Computed values

At the r2SCAN+rVV10 level, the reaction PH3(g) → PH2* + H* (dissociative adsorption) at the two atoms of one dimer (bare Ge and bare Ge) on clean Si0.75Ge0.25(001)-(2×1) surface of a layer commensurate with the silicon lattice (−1.0% in-plane strain) (2.36 nm² slab cell) (remark: not checked against measurements; one random arrangement of the alloy; the adsorbed state is at another site) shows an adsorption energy before reaction (negative if bound) of -1.28 eV.
According to LDA, Sc-substituted wurtzite GaN (33.3% cation-site substitution) ((0001) growth plane, -1% biaxial strain, disorder represented by a single quasi-random Ga32Sc16N48 supercell) (remark: not checked against measurements) has a lattice constant a of 3.237 Å and a lattice constant c of 5.197 Å.
According to r2SCAN + SOC + Boltzmann transport with a constant mean free path, rock-salt HfN in Fm-3m (r2SCAN structure) (remark: the same calculation in r2SCAN missed its lab check) has an apparent carrier density from the size of the mean Hall coefficient at 295 K of 5.57 ×10²² cm⁻³ and a Hall mobility at 295 K per nm of mean free path of 1.66 cm²/(V s).
According to PBE0-D3(BJ), the gas-phase reaction ZnMeEt → ZnEt + Me has a Zn-C distance to the leaving ligand in the reactant of 1.928 Å, a total Wiberg-Mayer bond order to the leaving ligand of 0.55, a relaxed force constant of the bond that breaks of 227 N/m, a Bader charge on the leaving ligand in the reactant of -0.41 e and an electronic dissociation energy to unrelaxed fragments of 346 kJ/mol.